Computed values

| Formula | Space group | Case | Method | Remark | Result |
|---|---|---|---|---|---|
| WSi3C4 | Cm | (010) facet, 7.7-Å-thick slab | SG4 | - | work function Φ 4.6 eV |
| Cd2SeTe | Cm | (010) facet, 6.7-Å-thick slab | hybrid DFT (HSE06) | - | calculated VBM–CBM gap 2.4 eV |
| SnSc8Sb5 | I-4 | - | HISS | doubtful: the cell may not be fully relaxed | N(E) within ~0.4 eV of E_F 0.796 states/eV per atom |
| AlNb4C3 | P6_3/mmc | O_C (site 1 of 2), 16.7% O substitution | hybrid DFT (HSE06) | - | N(E) within ~0.4 eV of E_F 0.291 states/eV per atom |
| Ga4In3As7 | R3 | neutral V_In, 28-atom host supercell, chemical potentials taken from the elemental phases | DFT-PBEsol | - | defect formation enthalpy ΔH_f 3.2 eV |
| TiCrIr6 | P-6m2 | Ni substituting for Ir (site 2 of 2), 1 in 18 | hybrid DFT (HSE06) | - | substitution energy E_sub 0.8 eV |
| Ni5Pt | P4/mmm | (101) facet, 12.5-Å-thick slab | mBEEF | - | N(E) within ~0.2 eV of E_F 0.659 states/eV per atom; spin polarisation near the Fermi level -46.33 %; max. atomic spin moment m_s 1.039 μB |
| V3SrO7 | Pmmn | Bi_V (9-fold site), substituted fraction x = 1/12 | r²SCAN+rVV10 | - | cell spin magnetic moment 10 μB; max. atomic spin moment m_s 0.774 μB |
| Zn2Cl3Br | Pmm2 | Se_Cl (site 3 of 3), substituted fraction x = 1/12 | r²SCAN+D3(BJ) | - | cell spin magnetic moment 1 μB; max. atomic spin moment m_s 0.551 μB |
| GaPtV | Cmcm | - | r²SCAN+rVV10 | - | N(E) within ~0.4 eV of E_F 0.590 states/eV per atom; max. atomic spin moment m_s 1.922 μB |
| Ir2Cr2TiHf3 | I4mm | - | optPBE-vdW | - | net magnetization 0.2 Bohr magnetons per atom |
| Ga3InS6 | P1 | - | DFT-PBEsol | - | orientationally averaged effective hole mass (harmonic average) 0.756 m0; median optical transition energy E_med 5.550 eV |